an O vacancy near the interface of monoclinic HfO2(001) on amorphous SiO2, 0.7 Å into the monoclinic HfO2 from interface 1, total charge +2, reaction: H in the O vacancy + H on a nearby anion → the vacancy + H2
functional: DFT-r2SCAN
remark: one path at one site in one model; only H's modes are counted; not checked against measurements
zero-point vibrational energy (ZPVE) correction to the forward barrier height, with H: -0.105 eV
ZPE correction to the forward barrier (D): -0.074 eV
zero-point contribution to the barrier of the back reaction with hydrogen: -0.064 eV
ΔZPE‡_rev (D): -0.045 eV
zero-point energy contribution to ΔE of reaction, with hydrogen: -0.041 eV
zero-point energy correction to the reaction energy, with deuterium: -0.029 eV

near-interface Ga dangling bond with three N back-bonds at Al₂O₃/Al₀.₂₅Ga₀.₇₅N(0001), 0.9 Å into the Al0.25Ga0.75N from interface 1, the Ga face, (0001), of Al0.25Ga0.75N against Al2O3, total charge 0, reaction: Ga-H + H2O → Ga-OH + H2
functional: DFT-r2SCAN
remark: one path at one site in one model; the products have a lower arrangement; only H's modes are counted; not checked against measurements
zero-point vibrational energy (ZPVE) correction to the forward barrier height, with H: -0.170 eV
ZPE correction to the forward barrier (D): -0.121 eV
zero-point contribution to the barrier of the back reaction with hydrogen: -0.074 eV
ΔZPE‡_rev (D): -0.053 eV
zero-point energy contribution to ΔE of reaction, with hydrogen: -0.096 eV
zero-point energy correction to the reaction energy, with deuterium: -0.068 eV

a Si dangling bond (backed by two Si and one O) near the interface of HfO2/SiO2 on Si(001), 0.6 Å into the Si from interface 1, the upper (001) face of Si against SiO2, total charge 0, reaction: Si-F + H2O → Si-OH + HF
functional: DFT-r2SCAN
remark: one path at one site in one model; only H's modes are counted, with one too many at the saddle; not checked against measurements
zero-point vibrational energy (ZPVE) correction to the forward barrier height, with H: -0.088 eV
ZPE correction to the forward barrier (D): -0.062 eV
zero-point contribution to the barrier of the back reaction with hydrogen: -0.027 eV
ΔZPE‡_rev (D): -0.019 eV
zero-point energy contribution to ΔE of reaction, with hydrogen: -0.061 eV
zero-point energy correction to the reaction energy, with deuterium: -0.043 eV

oxygen vacancy near the a-HfO₂/a-In₂O₃ interface, 6.5 Å into the amorphous In2O3 from interface 1, total charge 0, reaction: the O vacancy + H2 → 2 H on its cations
functional: DFT-r2SCAN
remark: one path at one site in one model; more than one step, with one saddle converged; only H's modes are counted; not checked against measurements
zero-point vibrational energy (ZPVE) correction to the forward barrier height, with H: -0.137 eV
ZPE correction to the forward barrier (D): -0.097 eV
zero-point contribution to the barrier of the back reaction with hydrogen: -0.096 eV
ΔZPE‡_rev (D): -0.068 eV
zero-point energy contribution to ΔE of reaction, with hydrogen: -0.041 eV
zero-point energy correction to the reaction energy, with deuterium: -0.029 eV